Simulation summary

Ag3Au2Br8 [P-1] / r²SCAN+rVV10 / mean atoms-in-molecules (AIM) basin volume for Ag 20.5 Å3 / mean atoms-in-molecules (AIM) basin volume for Au 22.7 Å3 / mean atoms-in-molecules (AIM) basin volume for Br 30.0 Å3
Na4CaU3N8 [R-3m] / DFT-r2SCAN / mean atoms-in-molecules (AIM) basin volume for Na 9.1 Å3 / mean atoms-in-molecules (AIM) basin volume for Ca 12.1 Å3 / mean atoms-in-molecules (AIM) basin volume for U 15.9 Å3 / mean atoms-in-molecules (AIM) basin volume for N 17.2 Å3
Ni6CuZn5 [Immm] / DFT-r2SCAN / mean atoms-in-molecules (AIM) basin volume for Ni 11.8 Å3 / mean atoms-in-molecules (AIM) basin volume for Cu 11.2 Å3 / mean atoms-in-molecules (AIM) basin volume for Zn 11.0 Å3
RbKFe2Se4 [C2] / r²SCAN+rVV10 / mean atoms-in-molecules (AIM) basin volume for Rb 27.7 Å3 / mean atoms-in-molecules (AIM) basin volume for K 22.7 Å3 / mean atoms-in-molecules (AIM) basin volume for Fe 12.8 Å3 / mean atoms-in-molecules (AIM) basin volume for Se 37.1 Å3
Na3Ag5Cl8 [R-3m] / DFT-r2SCAN / mean atoms-in-molecules (AIM) basin volume for Na 9.1 Å3 / mean atoms-in-molecules (AIM) basin volume for Ag 19.5 Å3 / mean atoms-in-molecules (AIM) basin volume for Cl 27.6 Å3
LaZrTaN3 [P21/m] / DFT-r2SCAN / mean atoms-in-molecules (AIM) basin volume for La 17.8 Å3 / mean atoms-in-molecules (AIM) basin volume for Zr 12.0 Å3 / mean atoms-in-molecules (AIM) basin volume for Ta 12.9 Å3 / mean atoms-in-molecules (AIM) basin volume for N 12.4 Å3
La3Ag2Si4 [C2/m] / DFT-r2SCAN / mean atoms-in-molecules (AIM) basin volume for La 22.8 Å3 / mean atoms-in-molecules (AIM) basin volume for Ag 22.9 Å3 / mean atoms-in-molecules (AIM) basin volume for Si 23.3 Å3
CuNiMnSe3 [P21/m] / r²SCAN+rVV10 / mean atoms-in-molecules (AIM) basin volume for Cu 12.5 Å3 / mean atoms-in-molecules (AIM) basin volume for Ni 11.7 Å3 / mean atoms-in-molecules (AIM) basin volume for Mn 10.9 Å3 / mean atoms-in-molecules (AIM) basin volume for Se 26.6 Å3